Calculated properties

Formula  Space group  Case  Theory  Remark  Result
TaNbBi2  Pmm2  -  WC  -  calculated E_gap 0.00 eV
TaTiMo2P4  Pmm2  -  DFT-HSE06  without LO-TO splitting  maximum zone-center phonon frequency (no LO-TO splitting) 432 cm-1
Al3As2Sb  I-4m2  -1.5% biaxial strain in the (001) plane  DFT-r2SCAN  -  (001) out-of-plane strain 1.421 %
rhombohedral Mg2Zn3SeTe4  R3m  -  DFT-PBEsol  doubtful  total (electronic + ionic) dielectric constant 10.0